DFT results

compound  system  method  remark  smallest bond length between C of the adsorbate and Rh of the surface [angstrom]  d_max(C-C) within the adsorbate [angstrom]  C–H bond length in the adsorbate [angstrom]  C–O bond length in the adsorbate [angstrom]
CHC(C)O adsorbed on Rh(211) with an O precoverage of 5.6 nm⁻²  slab area 1.07 × 10⁻¹⁴ cm² per cell  rev-vdW-DF2  the search may have missed a lower arrangement of the layer  1.93  1.50  1.10  1.22